Crystal, Space group, Case, Method, Remark, Specific surface energy [J m-2]
Ni4PtO6, Fddd, (011) surface, r2SCAN+U, -, 1.37
Ta3Ir4Al2Sb3, P-43m, (111) surface, r2SCAN+rVV10, may be polar, 2.04
scandium diiodide (ScI2), "P-3m1, trigonal", (10-13) slab, r2SCAN+D4, -, 0.22
CaLaAlGeO6, "R3, rhombohedral", (01-18) slab, r²SCAN, -, 1.46
Co2Be3Si, "P4mm, tetragonal", (001) slab, r²SCAN, -, 1.71
Ta2FeIrGeSb, "Pmn2_1, orthorhombic", "(021) slab, non-spin-polarized", r2SCAN+rVV10, may be polar, 2.44
ZnGa2GeN4, "I-42m, tetragonal", (103) slab, r²SCAN, -, 2.39
platinum dibismuthide (PtBi2), "I4/mmm, tetragonal", (101) slab, r2SCAN+rVV10, -, 0.46
BaNiAs2, "Cmcm, orthorhombic", "(010) slab, non-spin-polarized", r²SCAN, -, 0.57
CoIr14Ga16, "Fm-3m, cubic", "(331) slab, non-spin-polarized", r²SCAN, -, 1.49
sodium strontium orthoborate (NaSrBO3), "P2_1/c, monoclinic", (010) slab, r²SCAN, -, 0.74
BiSc3Ge12Se18, "R-3, rhombohedral", (01-15) slab, r2SCAN+rVV10, -, 0.45
Zr15WO9N16, P1, (-311) surface, r²SCAN, may be polar, 1.46
Zn2Sc3In5Sn2O18, "P-1, triclinic", (01-1) slab, r²SCAN, -, 1.19
Zr2NbSi2, "P4/mbm, tetragonal", (310) slab, r²SCAN, -, 2.41
Ti8TaW11N20, "Pm, monoclinic", (101) slab, r²SCAN, -, 2.65